[r2SCAN] Au3HfTe4 (P-43m): lowest E_f (antisite pair) = 1.52 eV
[r2SCAN] Ti5Ge4 (Pnma): lowest E_f (antisite pair) = 4.37 eV
[r2SCAN] Sc2Si3 (P-1) (remark: another defect is cheaper): lowest E_f (antisite pair) = 2.40 eV
[r2SCAN] ScInO (R-3m): lowest E_f (antisite pair) = 2.90 eV
[r2SCAN] Ga2SbP (P-4m2): lowest E_f (antisite pair) = 1.85 eV
[r2SCAN] Ca3PdP2 (Pnma) (remark: another defect is cheaper): lowest E_f (antisite pair) = 3.08 eV
[r2SCAN] chalcopyrite CuGaSe2 (I-42d): lowest E_f (antisite pair) = 1.01 eV
[r2SCAN] LaPdIn2 (Cmcm): lowest E_f (antisite pair) = 0.59 eV
[r2SCAN+rVV10] Ag2HgSnS4 (Pmn21): lowest E_f (antisite pair) = 0.17 eV
[r2SCAN+rVV10] BiPd2SbS2 (P21), elements: metals: lowest E_f (antisite pair) = -0.09 eV
[r2SCAN] V6MnGe (Pm-3): lowest E_f (antisite pair) = -0.21 eV
[r2SCAN] ThPt4Ga6 (P-6m2): lowest E_f (antisite pair) = 1.05 eV
[r2SCAN] Bi2SbSe3 (P-3m1): lowest E_f (antisite pair) = 0.39 eV
[r2SCAN] Nb2Si (I4/mcm): lowest E_f (antisite pair) = 4.27 eV
[r2SCAN] Ca3Mg2Ni13 (R-3m): lowest E_f (antisite pair) = -0.23 eV
[r2SCAN+rVV10] SrAs2 (P21/m): lowest E_f (antisite pair) = 2.63 eV
[r2SCAN] Nowotny–Juza LiZnN: lowest E_f (antisite pair) = 0.84 eV
[r2SCAN] Sc4NiAl (F-43m): lowest E_f (antisite pair) = 0.92 eV
[r2SCAN] KLiS (P4/nmm): lowest E_f (antisite pair) = 2.15 eV
[HSE06] ScVO4 (P2/c), elements: metals: lowest E_f (antisite pair) = 1.89 eV
[r2SCAN] Mn4Co8Ga3Si (R-3m): lowest E_f (antisite pair) = -0.13 eV
[r2SCAN+rVV10] Nd2PdSb4 (P-4m2) (remark: another defect is cheaper): lowest E_f (antisite pair) = 1.98 eV
[r2SCAN] CaCu5-type ThNi5 (remark: another defect is cheaper): lowest E_f (antisite pair) = 6.45 eV
[r2SCAN+rVV10] BiIn3Te2 (I4/mmm): lowest E_f (antisite pair) = 0.05 eV